DFT results

Ta3WN4 [Imm2], -2% biaxial strain in the (010) plane
functional: r2SCAN
N(E) within ~0.2 eV of EF: 0.277 states/eV per atom
strain energy: 22.32 meV per atom
average in-plane normal stress (+ tensile, − compressive): -17.16 GPa

Ag5CuSn2 [Pm]
functional: r2SCAN
N(E) within ~0.2 eV of EF: 0.246 states/eV per atom

AuZr2 [#139]
functional: PBEsol
N(E) within ~0.2 eV of EF: 0.522 states/eV per atom
Fermi velocity averaged over the Fermi surface: 4.380 10⁵ m/s

C2Hf5N3 [#166]
functional: LDA
N(E) within ~0.2 eV of EF: 0.230 states/eV per atom

FeB-type HfSi, under +4.5% shear between [001] and [010]
functional: PBEsol
N(E) within ~0.2 eV of EF: 0.221 states/eV per atom
strain energy: 9.036 meV per atom
shear stress component: 3.859 GPa

MnCo3 [Pm-3m]
functional: r2SCAN
remark: doubtful
N(E) within ~0.2 eV of EF: 1.855 states/eV per atom
Fermi velocity averaged over the Fermi surface: 2.267 10⁵ m/s

N3TiW2 [#139], lattice fixed to that of ZrW2N3
functional: PBE
N(E) within ~0.2 eV of EF: 0.593 states/eV per atom

Co4GeSi [P-6m2]
functional: r2SCAN
N(E) within ~0.2 eV of EF: 0.849 states/eV per atom

S2Ta, two-dimensional crystal
functional: PBE
N(E) within ~0.2 eV of EF: 0.762 states/eV per atom

MoSe4Ti [#187]
functional: r²SCAN+rVV10
remark: doubtful
N(E) within ~0.2 eV of EF: 0.178 states/eV per atom

VAsI, sheet
functional: LDA
N(E) within ~0.2 eV of EF: 1.348 states/eV per atom
spin polarization around the Fermi energy: 99.89 %
maximum local spin moment: 1.022 μ_B

PtPdNi2Si4 [Pm], +2% biaxial strain in the (100) plane, other dimensions held
functional: PBE
N(E) within ~0.2 eV of EF: 0.301 states/eV per atom
strain energy: 11.84 meV per atom
average in-plane normal stress (+ tensile, − compressive): 6.606 GPa

VPtTe4 [P2/m], -1.2% biaxial strain in the (001) plane
functional: PBE
N(E) within ~0.2 eV of EF: 0.514 states/eV per atom
spin polarization around the Fermi energy: 40.77 %
maximum local spin moment: 2.042 μ_B

Y2Li2MgSn [P-6m2]
functional: PBE
N(E) within ~0.2 eV of EF: 0.928 states/eV per atom
G_Hill: 25.69 GPa
modulus of elasticity (Hill average): 64.07 GPa
polycrystalline Poisson's ratio ν (Hill average): 0.247
polycrystalline P-wave velocity: 4.490 km/s
polycrystalline transverse sound velocity: 2.603 km/s

Pt2Si [#194]
functional: r²SCAN+rVV10
N(E) within ~0.2 eV of EF: 0.374 states/eV per atom

Ga2Ge2LiMg [#156], under +2.25% shear between [0001] and [1-100]
functional: LDA
N(E) within ~0.2 eV of EF: 0.293 states/eV per atom

SnMoS4 [P-6m2], on the lattice of TiMoS4
functional: PBE+D3(BJ)
N(E) within ~0.2 eV of EF: 0.156 states/eV per atom

C2N3V2W3 [#6], biaxially strained by -3% in the (001) plane
functional: r2SCAN
N(E) within ~0.2 eV of EF: 0.156 states/eV per atom

ordered Zr0.5Ti0.5Se2 [#119]
functional: RPBE
N(E) within ~0.2 eV of EF: 0.266 states/eV per atom

MoS4V [#187], +2% strain applied along the [1-100] axis
functional: PBEsol
N(E) within ~0.2 eV of EF: 0.405 states/eV per atom
spin polarization around the Fermi energy: -28.80 %
maximum local spin moment: 0.487 μ_B

Ge4Ni3Pt [#6], (100) plane strained biaxially by +2.25%, remaining dimensions unchanged
functional: PBE
N(E) within ~0.2 eV of EF: 0.360 states/eV per atom

NTa [#216], lattice fixed to that of HfN
functional: PBE
N(E) within ~0.2 eV of EF: 0.713 states/eV per atom
Fermi velocity averaged over the Fermi surface: 3.587 10⁵ m/s

2H-NbS2 [P63/mmc], at 2 GPa
functional: rSCAN
N(E) within ~0.2 eV of EF: 0.826 states/eV per atom

ordered Sn3P0.5As1.5 [#166], under an applied pressure of 1 GPa
functional: LDA
remark: doubtful
N(E) within ~0.2 eV of EF: 0.286 states/eV per atom

C2GePb3 [#156]
functional: LAK
N(E) within ~0.2 eV of EF: 0.225 states/eV per atom

F6NbPb2Sc [#38]
functional: LDA
remark: doubtful
N(E) within ~0.2 eV of EF: 0.477 states/eV per atom

epsilon-H2Ti [#139], biaxially strained by +0.8% in the (001) plane
functional: LDA
N(E) within ~0.2 eV of EF: 0.358 states/eV per atom
Fermi velocity averaged over the Fermi surface: 2.635 10⁵ m/s

Au4CuIn2Sn [#25]
functional: PBEsol
N(E) within ~0.2 eV of EF: 0.337 states/eV per atom

CN4Ti5 [#12]
functional: r2SCAN
N(E) within ~0.2 eV of EF: 0.348 states/eV per atom

CoLa2O6Sn [#225], under an applied pressure of 2.5 GPa
functional: r2SCAN
N(E) within ~0.2 eV of EF: 0.567 states/eV per atom
spin polarization around the Fermi energy: -97.72 %
maximum local spin moment: 2.483 μ_B

Sn3C2Ge [I-4m2], +1.5% uniaxial strain along [110]
functional: PBEsol
remark: doubtful
N(E) within ~0.2 eV of EF: 0.095 states/eV per atom

NaScNi4Si2 [P-6m2]
functional: PBEsol
N(E) within ~0.2 eV of EF: 0.576 states/eV per atom